- MgSnTe2 (R-3m), at 1.5 GPa: HSE06 density of states within about 0.2 eV of the Fermi level 0.014 states/eV per atom
- Y2InCu3 (P4mm, no. 99): PBEsol density of states within about 0.2 eV of the Fermi level 0.615 states/eV per atom, shear modulus (Hill average) 37.72 GPa, Young's modulus (Hill average) 97.96 GPa, elastic constant C11 110.5 GPa, elastic constant C12 58.51 GPa, elastic constant C13 65.50 GPa
- L12 TaIr3, at 6 GPa: r2SCAN density of states within about 0.2 eV of the Fermi level 0.303 states/eV per atom, mean Fermi velocity 6.828 10⁵ m/s
- Ga2Sb (P63/mmc, no. 194), uniaxial strain ε = +1.2% along [0001]: LDA density of states within about 0.2 eV of the Fermi level 0.414 states/eV per atom
- CaHfAu2 (P4/mmm): AM05 density of states within about 0.2 eV of the Fermi level 0.825 states/eV per atom, mean Fermi velocity 3.745 10⁵ m/s
- AgInSn (R-3m, no. 166), with the lattice vectors of AgAuSn: BEEF-vdW density of states within about 0.2 eV of the Fermi level 0.421 states/eV per atom
- BiGeTe2 (R-3m, no. 166): HSE06 density of states within about 0.2 eV of the Fermi level 0.441 states/eV per atom, mean Fermi velocity 9.979 10⁵ m/s
- InSn (P4/mmm, no. 123), at 1 GPa: optB88-vdW density of states within about 0.2 eV of the Fermi level 0.545 states/eV per atom, mean Fermi velocity 10.59 10⁵ m/s
- MoZn (P21/m): AM05 density of states within about 0.2 eV of the Fermi level 0.447 states/eV per atom, mean Fermi velocity 4.217 10⁵ m/s
- GaBiS2 (P2/c), on the lattice of AlBiS2: r2SCAN density of states within about 0.2 eV of the Fermi level 0.115 states/eV per atom
- Rh5Pb3 (Cmmm, no. 65): PBEsol density of states within about 0.2 eV of the Fermi level 0.608 states/eV per atom
- Bi3Sb2S (P-3m1, no. 164): HSEsol density of states within about 0.2 eV of the Fermi level 0.528 states/eV per atom